DFT results

Within rev-vdW-DF2, the band of the O-H stretch of weakly hydrogen-bonded OH bonded to B (one mode per cell) at the reacting site before the step B-O-H* + HfCl4 → B-O-HfCl3* + HCl (earlier: BCl3 binds at O-H and loses Cl as HCl, then H2O replaces the grafted group's Cl with OH, releasing HCl (twice)) on OH-terminated α-cristobalite SiO$_{2}$(101) with 4.9 single Si-OH groups per nm² (simulation cell of 1.6 nm²) is found to have an average interatomic distance in the bonds that stretch of 0.978 Å.